Calculated properties

HSE06 predicts that magnesium on the sodium site (5-fold site) in sodium manganese pyrophosphate (Na$_2$MnP$_2$O$_7$) (space group P$\bar{1}$, triclinic) (site fraction 1/8) has a lattice constant a of 5.246 Å, a lattice constant b of 6.618 Å, a lattice constant c of 9.477 Å, a mean distance from the doped site to its 5 nearest neighbours of 2.058 Å and a change in volume per atom of -1.663 %.
PBEsol predicts that Cu substituting for Co (site 3 of 3) in Co5Pd (space group P4/mmm) (5% Cu) has a lattice constant a of 2.556 Å, a lattice constant c of 10.31 Å, a mean distance from the doped site to its 12 nearest neighbours of 2.496 Å and a change in volume per atom of 0.364 %.
r2SCAN predicts that sulfur on the phosphorus site in In$_3$AlP$_2$Sb$_2$ (space group Amm2, orthorhombic) (25% S-doped) has a lattice constant a of 4.388 Å, a lattice constant b of 8.765 Å, a lattice constant c of 12.13 Å, a mean distance from the doped site to its 4 nearest neighbours of 2.653 Å and a change in volume per atom of 1.490 %.
r2SCAN predicts that BaMnRhP2 (space group I-4m2) has a lattice constant a of 3.940 Å and a lattice constant c of 12.35 Å.
r2SCAN predicts that arsenic on the copper site in Cu$_2$CdSiS$_4$ (space group Pmn2$_1$, orthorhombic) (site fraction 1/8) has a lattice constant a of 7.555 Å, a lattice constant b of 6.529 Å, a lattice constant c of 6.382 Å and a change in volume per atom of 2.944 %.
r2SCAN predicts that Si substituting for Ga in In3Ga2P2Sb3 (space group C2) (1 in 6) has a lattice constant a of 13.64 Å, a lattice constant b of 6.153 Å, a lattice constant c of 9.594 Å, a mean distance from the doped site to its 4 nearest neighbours of 2.535 Å and a change in volume per atom of 0.606 %.
r2SCAN predicts that tin on the lead site in pyrite-type lead dioxide (space group Pa$\bar{3}$, cubic) (site fraction 1/16) has a lattice constant a of 5.349 Å, a mean distance from the doped site to its 6 nearest neighbours of 2.094 Å and a change in volume per atom of -0.969 %.
r2SCAN predicts that bismuth on the selenium site (next to 1 Ca, 4 Mg and 1 Mn) in CaMg$_2$MnSe$_4$ (space group Fmmm, orthorhombic) (site fraction 1/16) has a lattice constant a of 8.006 Å, a lattice constant b of 8.016 Å, a lattice constant c of 11.14 Å, a mean distance from the doped site to its 6 nearest neighbours of 2.916 Å and a change in volume per atom of 2.054 %.
r2SCAN gives VPdS2 (space group P-6m2) a lattice constant a of 3.131 Å, a lattice constant c of 7.508 Å, a density of 5.772 g/cm³, a mean distance to the nearest neighbour of 2.300 Å and a shortest distance between two atoms of 2.292 Å.
r2SCAN gives VGaO3 (space group P63/mmc) a lattice constant a of 3.203 Å and a lattice constant c of 11.65 Å.
PBEsol gives cobalt on the tin site in chalcopyrite zinc tin arsenide (site fraction 1/10) a lattice constant a of 5.787 Å, a lattice constant c of 11.65 Å, a mean distance from the doped site to its 4 nearest neighbours of 2.261 Å and a change in volume per atom of -2.708 %.
HSE06 gives Mg3CdO4 (space group Cmmm) a lattice constant a of 6.178 Å, a lattice constant b of 8.710 Å and a lattice constant c of 3.069 Å.